DFT results

Within r²SCAN, a Zn atom (bonded to 4 O; 3.59 Å from the defect) at interstitial H (charge -1; as a hydroxyl; nearest metals Zn at 2.2 Å, Zn at 2.3 Å, Ga at 2.4 Å, In at 2.7 Å and In at 3.0 Å) in amorphous InGaZnO4 (remark: not checked against measurements; a learned potential made the glass; it may ionize in a larger cell; metals trap two of the electrons, and in HSE06 such forms are almost never as stable as charge +1; includes a lasting rearrangement of the glass; without the cell's charged background, about 0.2 eV higher per unit of positive charge; with the core hole its sign may differ) is found to have an initial-state contribution to the Zn 1s binding energy shift from the average over Zn atoms in the defect-free film of 0.07 eV and an initial-state ΔBE(Zn 1s) vs. the same atom without the defect of -0.06 eV.